Computed values

| formula | theory | energy change from the start [eV] |
|---|---|---|
| Si: the Si(001) surface with 2 P and 2 H added, structure 543b41 | PBEsol | -2.24 |
| HfO2: monoclinic HfO2 with 2 F and 1 N added, and 2 O removed, in charge state −1, structure 0c27d1 | PBEsol | -1.02 |
| Al2O3: α-Al2O3 with 1 C, 1 N and 1 H added, and 1 Al removed, in charge state −1, structure e91313 | PBEsol | 0.16 |
| SiO2: α-quartz with 3 C and 1 H added, and 3 Si removed, in charge state +1, structure 8375c4 | PBEsol | -10.12 |
| MoS2: monolayer MoS2 with 1 C and 1 H added, and 3 S removed, structure 32b55a | PBEsol | -0.42 |
| GaN: the GaN(10−10) surface with 2 O and 1 H added, and 1 N removed, structure faf0c5 | r2SCAN | -0.49 |
| MgO: MgO with 2 B and 1 H added, and 2 Mg removed, in charge state +1, structure ad5ebd | PBEsol | -0.16 |
| (100)-oriented copper surface with 2 Cu and 1 Si introduced (structure no. 876147) | PBEsol | -0.74 |
| SiC: 4H-SiC with 3 H added and 1 Si removed, in charge state +1, structure 4d635a | PBEsol | -2.53 |